Computed values

At the SCAN level, Ta$_2$Nb$_2$Cr$_3$ in P3m1, #156 (remark: doubtful: it includes the strain energy of another functional's geometry) shows a mixing enthalpy with respect to P6/mmm Ta$_4$Cr$_3$ and P6/mmm Nb$_4$Cr$_3$ of 0.449 meV atom⁻¹.